First-principles data

r2SCAN+rVV10 predicts that the point defect Ir$_{As}$ in monoclinic As$_{2}$Se$_{3}$ (space group No. 12) (4i site, CN = 6 (Se), mean d = 2.68 Å) has a Bader charge of the Ir atom (defect charge 0) of 0.29 e.